First-principles data

Compound, Case, Theory, Remark, Result
"CHC* adlayer on C49-TiSi2(021) (Si termination, a < c < b)", 1.36 nm² cell, r²SCAN+rVV10//rev-vdW-DF2, not checked against measurements; the surface itself rearranges, "ΔEf per adsorbate at 15.5 nm^-2 vs. CH4(g) and H2(g), mean 4.01 eV"
I-adatom-covered hexagonal MoSi2(10-11) (Si-terminated), 1.07 nm² cell, optB88-vdW//rev-vdW-DF2, not checked against measurements; the surface itself rearranges, mean energy of formation per adsorbate from I2(g) at 0.9 per nm² -1.56 eV; mean energy of formation per adsorbate from I2(g) at 1.9 per nm² -1.46 eV; mean energy of formation per adsorbate from I2(g) at 2.8 per nm² -1.39 eV; mean energy of formation per adsorbate from I2(g) at 3.7 per nm² -1.37 eV; mean energy of formation per adsorbate from I2(g) at 4.7 per nm² -1.33 eV; mean energy of formation per adsorbate from I2(g) at 6.6 per nm² -1.23 eV
atomic Mo adlayer on molybdenum (321), 1.11 nm² cell, rev-vdW-DF2, not checked against measurements; lies above a mixture of thinner and denser layers in rev-vdW-DF2, "integral formation energy per adsorbate at 3.6 nm⁻², Mo(s) reference 0.10 eV; integral formation energy per adsorbate at 7.2 nm⁻², Mo(s) reference 0.04 eV; integral formation energy per adsorbate at 9.0 nm⁻², Mo(s) reference 0.04 eV; integral formation energy per adsorbate at 12.6 nm⁻², Mo(s) reference 0.02 eV"
an adlayer of Me-amd on Ru(0001), "1.59 nm² cell, Me-amd: N,N'-dimethylacetamidinate", r²SCAN+rVV10//rev-vdW-DF2, not checked against measurements, "coverage-dependent average formation energy per adsorbate, θ = 0.6 nm⁻², relative to CH4, NH3 and H2 in the gas phase 2.83 eV; coverage-dependent average formation energy per adsorbate, θ = 1.3 nm⁻², relative to CH4, NH3 and H2 in the gas phase 2.94 eV; coverage-dependent average formation energy per adsorbate, θ = 1.9 nm⁻², relative to CH4, NH3 and H2 in the gas phase 3.05 eV; coverage-dependent average formation energy per adsorbate, θ = 2.5 nm⁻², relative to CH4, NH3 and H2 in the gas phase 3.12 eV; coverage-dependent average formation energy per adsorbate, θ = 3.1 nm⁻², relative to CH4, NH3 and H2 in the gas phase 3.19 eV; coverage-dependent average formation energy per adsorbate, θ = 3.8 nm⁻², relative to CH4, NH3 and H2 in the gas phase 3.33 eV"